First-principles data

formula, space group, system, theory, remark, result, measured
YLuO3, R3c, -, PBEsol, -, lowest zone-centre optic mode frequency (negative when imaginary) 125.0 cm⁻¹, -
lizardite (Mg3H4Si2O9), #157, "2D sheet, 2 layers", r2SCAN+D3(BJ), doubtful, E_vac − E_VBM 0.8 eV, -
RbLi2AcBi2, #164, -, HSE03, -, theoretical VBM–CBM gap 1.0 eV, -
Zr2C, #164, "titanium-on-zirconium substitution (TiZr), 5.56% Ti", vdW-DF-cx, -, density of states within about 0.4 eV of the Fermi energy 0.847 states/eV per atom, -
PtAu4Ag4, #139, -, r2SCAN, -, density of states within about 0.2 eV of the Fermi energy 0.255 states/eV per atom, -
Mg4CuZn, -, "thin film exposing the (100) face, about 13 Å thick, with Ca for the outermost Mg", HSE06, -, electron work function 2.9 eV, -
Cu2ZnO4, #141, -, r2SCAN, not the ground state, largest on-site spin moment 1.029 Bohr magnetons, -
Zn3S2Te, #186, -, PBEsol, -, c33 126.1 GPa; c44 24.48 GPa; ν_VRH 0.302; longitudinal wave speed cL in a polycrystal 4.622 km s⁻¹; transverse sound velocity vt of the polycrystalline aggregate 2.460 km s⁻¹; Debye temperature derived from elastic moduli 292.3 K, -
LaScCu4(10-10) surface, #191, 3.7 Å film, HSE06, -, theoretical VBM–CBM gap 0.0 eV, -
MgHf4N5, #87, "neutral hydrogen at an interstitial site (H_i), 30-atom cell, from the pure elements", SG4, doubtful: it includes the strain energy of another functional's geometry, E_form 1.5 eV, -
CaCuSn, #62, -, HSE12s, -, density of states within about 0.4 eV of the Fermi energy 0.360 states/eV per atom, -
monoclinic Y2O3(001) surface, -, 22.5 Å film, HISS, -, theoretical minimum vertical band gap 2.362 eV, bulk Y2O3 (Ia-3): band gap 5.6 eV (approximate)
LaPdGa5, #123, "cerium-on-lanthanum substitution (CeLa), 1 in 4", r2SCAN, -, density of states within about 0.4 eV of the Fermi energy 0.484 states/eV per atom, -
CoPdCuSn(11-20) surface, #156, 3.9 Å film, PBEsol, -, density of states within about 0.2 eV of the Fermi energy 1.049 states/eV per atom; spin polarisation near the Fermi level -66.45 %; largest on-site spin moment 1.503 Bohr magnetons, -
MnInSn, #127, -, PBEsol, -, atomic volume 19 Å^3/atom, -
Ni5ZnAl2, #65, -, HSE06, -, density of states within about 0.4 eV of the Fermi energy 0.212 states/eV per atom, -